DFT results

DFT-PBEsol predicts that Rb2Bi2O5 (P1) (remark: doubtful: a reported test of magnetic order or of stability may not show what is said of it) has a V/N of 20.8 A^3/atom.